{"compound": "Hf3 S8 Sr2", "space_group": "C2/m", "system": "at 600 kelvin", "method": "r²SCAN+rVV10", "median heat-carrier MFP [nm]": 28, "median heat-carrier speed [km s⁻¹]": 2.2, "median heat-carrier lifetime [ps]": 12}
{"compound": "ordered ScSe0.75S0.25", "space_group": "Cmmm", "method": "r2SCAN", "median phonon energy weighted by contribution to the resistivity at 77 K [meV]": 12}